Simulation summary

- dried amorphous SiO2 substrate with exposed, strained silicon sites and 1.4 × 10¹⁴ free OH groups per cm², O atom (bonded to C, and to Si of the surface) of intact adsorbed MeCHO, coverage 0.69 per nm²: PBEsol ΔSCF on r2SCAN+rVV10 geometries (remark: not checked against measurements; one small patch, and a learned potential made the glass; the surface is metastable, as it has a lower form; at best metastable, as a reacted form is lower; less sure, as electrons probably drifted into a level that the hole pulls down) core-level O 1s binding-energy shift (relative to O bonded to C in gaseous MeCHO) 2.07 eV